third transition state in the aqueous cleavage of the Si-O bond of Si(OSiH3)2F-OSiH3 (a cluster model of SiO2) by water, 3 further explicit waters, in pure water, associative path; at this point: H transfer
functional: ωB97M-V/SMD//B3LYP-D4
Wiberg bond order between the central Si and the leaving O: 0.46
charge of the central Si in Knizia's intrinsic atomic orbital scheme: 1.91 e
IAO charge on the leaving O: -0.92 e

Cl-terminated Si dangling bond (Si2O≡Si-Cl) near the Al2O3/Si(001) interface, 0.6 Å above the lower Si(001)/Al2O3 interface, in the Si, interface 2
functional: r2SCAN
remark: one site in one model; shallow levels aren't counted; a lower structure may be missing
most stable charge state over the full Si bandgap: 0.00 e